DFT results

Task: estimate the r2SCAN result for Sc2AgIn (P4/mmm).
Answer: unscreened plasma energy of free electrons 3.81 eV, least unscreened plasma energy over polarisations 3.61 eV, lowest plasmon 12.01 eV, plasmonic quality −ε1/ε2 at 633 nm 0.09, sunlight absorbed by an opaque piece 47 % and daylight through a 10 nm film 32 %

Q: What does r2SCAN give for AlRu$_{3}$Sc$_{4}$ (P4/mmm)?
A: The unscreened plasma energy of free electrons is 4.71 eV, the lowest plasmon is 13.22 eV, the sunlight absorbed by an opaque piece is 45 %, the daylight through a 10 nm film is 28 %, the width of hyperbolic range is 0.00 eV and the mean interband ε2 from 800 to 2500 nm is 24.

Task: estimate the r2SCAN result for ScRuGa (P-62m).
Answer: unscreened plasma energy of free electrons 3.06 eV, lowest plasmon 16.52 eV, plasmonic quality −ε1/ε2 at 633 nm 0.11, sunlight absorbed by an opaque piece 42 %, daylight through a 10 nm film 26 % and width of hyperbolic range 0.00 eV

Q: What does r2SCAN give for Pt$_{4}$Sc$_{3}$ (R-3)?
A: The unscreened plasma energy of free electrons is 3.11 eV, the lowest plasmon is 12.02 eV, the plasmonic quality −ε1/ε2 at 633 nm is 0.13, the sunlight absorbed by an opaque piece is 40 %, the daylight through a 10 nm film is 27 % and the width of hyperbolic range is 0.00 eV.

Q: What does r2SCAN give for AlCa$_{2}$Pt$_{2}$Sn$_{3}$ (Cm)?
A: The unscreened plasma energy of free electrons is 3.94 eV, the least unscreened plasma energy over polarisations is 3.52 eV, the lowest plasmon is 13.94 eV, the sunlight absorbed by an opaque piece is 45 %, the daylight through a 10 nm film is 24 % and the width of hyperbolic range is 0.00 eV.

Q: What does r2SCAN give for B$_{12}$NaSr (Fm-3m)?
A: The unscreened plasma energy of free electrons is 3.87 eV, the lowest plasmon is 1.67 eV, the width of clear window above plasmon is 1.22 eV, the sunlight absorbed by an opaque piece is 59 %, the daylight through a 10 nm film is 94 % and the mean interband ε2 from 800 to 2500 nm is 5.2.

Task: estimate the r2SCAN result for As$_{3}$Sc$_{4}$Se (Cmmm).
Answer: unscreened plasma energy of free electrons 3.83 eV, lowest plasmon 17.74 eV, sunlight absorbed by an opaque piece 61 %, daylight through a 10 nm film 39 %, width of hyperbolic range 0.00 eV and mean interband ε2 from 800 to 2500 nm 3.8

Task: estimate the r²SCAN+rVV10 result for PdTe$_{4}$Zr$_{2}$ (C2/m).
Answer: unscreened plasma energy of free electrons 2.05 eV, least unscreened plasma energy over polarisations 1.83 eV, lowest plasmon 17.63 eV, sunlight absorbed by an opaque piece 55 %, daylight through a 10 nm film 37 % and width of hyperbolic range 0.00 eV

Q: What does r2SCAN give for Ga$_{5}$ScZn (P4/mmm)?
A: The unscreened plasma energy of free electrons is 6.66 eV, the least unscreened plasma energy over polarisations is 6.54 eV, the lowest plasmon is 14.05 eV, the plasmonic quality −ε1/ε2 at 633 nm is 0.72, the sunlight absorbed by an opaque piece is 25 % and the daylight through a 10 nm film is 15 %.

Task: estimate the r2SCAN result for AlAu$_{4}$ (P2$_{1}$3).
Answer: unscreened plasma energy of free electrons 3.65 eV, plasmonic quality −ε1/ε2 at 633 nm 0.62, sunlight absorbed by an opaque piece 30 %, daylight through a 10 nm film 21 % and mean interband ε2 from 800 to 2500 nm 62

Task: estimate the r2SCAN result for Mg2Ag3 (C2/m).
Answer: unscreened plasma energy of free electrons 7.87 eV, least unscreened plasma energy over polarisations 7.64 eV, lowest plasmon 8.29 eV, plasmonic quality −ε1/ε2 at 633 nm 1.3, sunlight absorbed by an opaque piece 19 % and daylight through a 10 nm film 31 %

Q: What does r2SCAN give for MgPdAgAu (F-43m)?
A: The unscreened plasma energy of free electrons is 7.88 eV, the plasmonic quality −ε1/ε2 at 633 nm is 1.2, the sunlight absorbed by an opaque piece is 22 %, the daylight through a 10 nm film is 45 % and the mean interband ε2 from 800 to 2500 nm is 10.

Q: What does r2SCAN give for hexagonal B$_{2}$Hf?
A: The unscreened plasma energy of free electrons is 4.82 eV, the least unscreened plasma energy over polarisations is 4.67 eV, the lowest plasmon is 22.09 eV, the sunlight absorbed by an opaque piece is 45 %, the daylight through a 10 nm film is 22 % and the width of hyperbolic range is 0.00 eV.

Task: estimate the r2SCAN result for CuMg$_{5}$Pt$_{6}$ (Immm).
Answer: unscreened plasma energy of free electrons 6.33 eV, least unscreened plasma energy over polarisations 5.94 eV, lowest plasmon 16.31 eV, plasmonic quality −ε1/ε2 at 633 nm 0.43, sunlight absorbed by an opaque piece 33 % and daylight through a 10 nm film 27 %

Q: What does r2SCAN give for Pd$_{8}$Pt$_{2}$Sb (C2/m)?
A: The unscreened plasma energy of free electrons is 3.62 eV, the least unscreened plasma energy over polarisations is 3.21 eV, the lowest plasmon is 21.83 eV, the plasmonic quality −ε1/ε2 at 633 nm is 0.67, the sunlight absorbed by an opaque piece is 28 % and the daylight through a 10 nm film is 22 %.

Task: estimate the r2SCAN result for B$_{6}$Ni$_{20}$Sc$_{3}$ (Fm-3m).
Answer: unscreened plasma energy of free electrons 2.67 eV, lowest plasmon 17.50 eV, plasmonic quality −ε1/ε2 at 633 nm 0.14, sunlight absorbed by an opaque piece 41 %, daylight through a 10 nm film 24 % and mean interband ε2 from 800 to 2500 nm 49

Q: What does r2SCAN give for Ca$_{2}$CuNiSn$_{4}$ (Amm2)?
A: The unscreened plasma energy of free electrons is 4.42 eV, the least unscreened plasma energy over polarisations is 3.44 eV, the lowest plasmon is 13.07 eV, the sunlight absorbed by an opaque piece is 46 %, the daylight through a 10 nm film is 28 % and the width of hyperbolic range is 0.00 eV.

Task: estimate the r2SCAN result for AgHgSr$_{2}$ (Amm2).
Answer: unscreened plasma energy of free electrons 3.80 eV, least unscreened plasma energy over polarisations 3.35 eV, lowest plasmon 4.01 eV, width of clear window above plasmon 0.00 eV, plasmonic quality −ε1/ε2 at 633 nm 1.3 and sunlight absorbed by an opaque piece 31 %

Task: estimate the r2SCAN result for AuGaNbZn (Pmmm).
Answer: unscreened plasma energy of free electrons 4.44 eV, least unscreened plasma energy over polarisations 3.90 eV, lowest plasmon 14.82 eV, sunlight absorbed by an opaque piece 51 %, daylight through a 10 nm film 31 % and width of hyperbolic range 0.00 eV

Task: estimate the r2SCAN result for BaRh$_{9}$Y$_{2}$ (R-3m).
Answer: unscreened plasma energy of free electrons 3.50 eV, least unscreened plasma energy over polarisations 3.10 eV, lowest plasmon 10.08 eV, plasmonic quality −ε1/ε2 at 633 nm 0.46, sunlight absorbed by an opaque piece 32 % and daylight through a 10 nm film 18 %

Q: What does r²SCAN+rVV10 give for AuCa$_{2}$Sb (Amm2)?
A: The unscreened plasma energy of free electrons is 1.34 eV, the least unscreened plasma energy over polarisations is 0.93 eV, the lowest plasmon is 11.79 eV, the sunlight absorbed by an opaque piece is 60 %, the daylight through a 10 nm film is 27 % and the width of hyperbolic range is 0.00 eV.

Q: What does r2SCAN give for LaNiAlN (P4/nmm)?
A: The unscreened plasma energy of free electrons is 4.08 eV, the least unscreened plasma energy over polarisations is 3.88 eV, the lowest plasmon is 11.36 eV, the sunlight absorbed by an opaque piece is 56 %, the daylight through a 10 nm film is 46 % and the width of hyperbolic range is 0.00 eV.

Task: estimate the r²SCAN+rVV10 result for AsBaBiZn (I4/mmm).
Answer: unscreened plasma energy of free electrons 4.06 eV, least unscreened plasma energy over polarisations 1.14 eV, lowest plasmon 12.21 eV, sunlight absorbed by an opaque piece 50 %, daylight through a 10 nm film 58 % and width of hyperbolic range 1.16 eV

Task: estimate the r2SCAN result for MnNbP (P-62m).
Answer: unscreened plasma energy of free electrons 2.46 eV, lowest plasmon 21.64 eV, sunlight absorbed by an opaque piece 42 %, daylight through a 10 nm film 20 % and mean interband ε2 from 800 to 2500 nm 47